Computed values

At the GGA-PBEsol level, orthorhombic NbFe$_{2}$Al$_{7}$ (Amm2) shows a net spin moment of 0.0 Bohr magnetons per atom.
At the r2SCAN+rVV10 level, Rb2GeS3 (C2/m) shows a formation energy of -1.1 eV/atom.